DFT results

[r2SCAN] Cu2IrZn [P4/mmm]: formation energy = -0.10 eV per atom